DFT results

Within r²SCAN+rVV10, a 5-layer stack of BN in Ab Bc Cb Bc Cb stacking (sites lettered from the bottom, anions in capitals) (remark: not checked against measurements) is found to have a vacuum-aligned CBM at M (top-side vacuum reference) of -1.246 eV, a wavefunction weight on layer 1 from the bottom at the conduction band edge E_c of 6 %, a wavefunction weight on layer 2 from the bottom at the conduction band edge E_c of 24 %, a wavefunction weight on layer 3 from the bottom at the conduction band edge E_c of 40 %, a wavefunction weight on layer 4 from the bottom at the conduction band edge E_c of 25 % and a wavefunction weight on layer 5 from the bottom at the conduction band edge E_c of 5 %.